First-principles data

16-formula-unit rock-salt MgO supercell with 1 B_Mg and 1 N_O, stress-free monoclinic Cm phase, most stable ordering found, pseudocubic frame with a ≤ b ≤ c by r²SCAN+rVV10 (remark: not checked against measurements; includes local shifts around the defects) -> mean polar displacement Δ_Mg along a 0.020 Å, b component of the average Mg polar displacement 0.034 Å, mean polar off-centring of magnesium along the c axis 0.034 Å, ionic polarization P_ion (nominal charges) 24.6 μC cm⁻²